With r²SCAN, we obtain for monoclinic ordered Ga0.8Al0.2P0.6Sb0.4 (Cm, monoclinic) (remark: doubtful) a hole mass (harmonic mean over directions) of 0.187 m_e.
With rev-vdW-DF2, we obtain for an atomically thin sheet of rhombohedral PS3Sn (R-3, rhombohedral) (3 layers) a hole mass (harmonic mean over directions) of 0.564 m_e.